DFT results

Formula  Symmetry  Functional  Result
monoclinic C12H17N3O2S  Pc  r2SCAN+rVV10 shifted to the HSE06 gap  refractive index n (λ → ∞) 1.74; ε∞ 3.03; n(589 nm) 1.78; Δn (long-wavelength limit) 0.071; 589 nm birefringence 0.075; νd 22
trigonal SrVSeO6  P-31c  r2SCAN shifted to the HSE06 gap  refractive index n (λ → ∞) 2.00; ε∞ 4.02; n(589 nm) 2.08; Δn (long-wavelength limit) 0.207; 589 nm birefringence 0.268; νd 14
rhombohedral RaHfF6  R-3m  r2SCAN shifted to the HSE06 gap  refractive index n (λ → ∞) 1.53; ε∞ 2.34; n(589 nm) 1.54; Δn (long-wavelength limit) 0.026; 589 nm birefringence 0.027; νd 94
tetragonal In2Te3  I41md  r2SCAN+rVV10 shifted to the HSE06 gap  refractive index n (λ → ∞) 2.64; ε∞ 6.97; n(589 nm) 3.06; Δn (long-wavelength limit) 0.010; 589 nm birefringence 0.174; direct absorption edge (α = 1 μm⁻¹) 2.09 eV
tetragonal Sr2OTe  P4/nmm  r2SCAN+rVV10 shifted to the HSE06 gap  refractive index n (λ → ∞) 2.18; ε∞ 4.77; n(589 nm) 2.30; Δn (long-wavelength limit) 0.068; 589 nm birefringence 0.098; νd 14
rhombohedral Rb3Tl3MgCl8  R-3m  r2SCAN+rVV10 shifted to the HSE06 gap  refractive index n (λ → ∞) 1.72; ε∞ 2.97; n(589 nm) 1.76; Δn (long-wavelength limit) 0.024; 589 nm birefringence 0.028; νd 29
orthorhombic CaC2O4  Pmna  r2SCAN shifted to the HSE06 gap  refractive index n (λ → ∞) 1.52; ε∞ 2.30; n(589 nm) 1.53; Δn (long-wavelength limit) 0.172; 589 nm birefringence 0.184; νd 49
monoclinic Ag2NbO2(PO4)  C2/m  r2SCAN shifted to the HSE06 gap  refractive index n (λ → ∞) 1.96; ε∞ 3.83; n(589 nm) 2.00; Δn (long-wavelength limit) 0.133; 589 nm birefringence 0.147; νd 30